formula & system & method & remark & net Bader charge of the hafnium atom in the ground state [e] & Bader charge on Hf in the core-hole state, including the charge of the hole [e] \\
\hline
non-crystalline HfO$_{2}$ carrying 6.7 OH per nm² of surface & surface Hf atom (bonded to 5 O, and to O of the adsorbate; 2.4 Å below the adsorbate-free surface's top heavy atom) beside intact adsorbed CF3COOH, at a coverage of 0.84/nm² & r2SCAN on r2SCAN+rVV10 geometries & one small patch, and a learned potential made the glass; at best metastable, as a reacted form is lower; a bond of the surface opens & 2.65 & 2.80 \\